First-principles data

Within DD-PBE0 on HSE06 geometries, a calcium–vacancy defect pair (Ca_Zr–v_O) in monoclinic ZrO2 (P21/c, No. 14) (charge +1, spin 1/2, on the O site with 3 Zr at a mean 2.09 Å, about C1 symmetry, nucleus: O with 4 Zr at 2.15 to 2.27 Å, 2.73 Å from the atom with the most spin) (remark: this charge is never the stable one) is found to have a ¹⁷O A_iso of -3.87 MHz, a ¹⁷O anisotropic HFCC A_aniso (A∥ = A_iso + 2A_aniso) of -3.88 MHz, a nuclear quadrupole coupling constant of ¹⁷O of -0.84 MHz and a spin-up minus spin-down electron count in the atom's Voronoi cell of 0.019 electrons. A carbon–silicon defect pair (C_O–Si_Hf) in HfO2 (Pca21, No. 29) (charge -1, spin 1/2, on the O site with 4 Hf at a mean 2.18 Å, about C1 symmetry, nucleus: O with 1 Si at 1.69 Å and 2 Hf at 2.07 to 2.24 Å, 2.64 Å from the atom with the most spin) was studied in PBEsol on HSE06 geometries (remark: this charge is never the stable one; the electron may be partly the host's own), where its ¹⁷O A_iso equals -10.5 MHz, its ¹⁷O anisotropic HFCC A_aniso (A∥ = A_iso + 2A_aniso) equals -5.66 MHz, its nuclear quadrupole coupling constant of ¹⁷O equals 3.02 MHz and its spin-up minus spin-down electron count in the atom's Voronoi cell equals 0.037 electrons. Ca on Al's site next to interstitial Cu in α-Al2O3 (R-3c) (charge -1, spin 1/2, about C3 symmetry, nucleus: O with 4 Al at 1.85 to 1.99 Å, 3.45 Å from the atom with the most spin, mean of 3 alike) was studied in DD-PBE0 on HSE06 geometries (remark: this charge is never the stable one), where its ¹⁷O A_iso equals -4.85 MHz, its ¹⁷O anisotropic HFCC A_aniso (A∥ = A_iso + 2A_aniso) equals -0.45 MHz, its nuclear quadrupole coupling constant of ¹⁷O equals 2.63 MHz and its spin-up minus spin-down electron count in the atom's Voronoi cell equals 0.004 electrons. W on Hf's site next to a vacancy of O in HfZrO4 (Pc) (polar orthorhombic phase, Hf and Zr in alternate (001) planes, charge +1, spin 1/2, on the O site with 2 Hf and 2 Zr at a mean 2.19 Å, about C1 symmetry, nucleus: O with 1 W at 1.94 Å, 1 Hf at 2.19 Å and 1 Zr at 2.21 Å, 1.94 Å from the atom with the most spin) was studied in r²SCAN on HSE06 geometries (remark: in a test radical the isotropic part was over 25% off the all-electron value), where its ¹⁷O A_iso equals -4.98 MHz and its ¹⁷O anisotropic HFCC A_aniso (A∥ = A_iso + 2A_aniso) equals -6.93 MHz.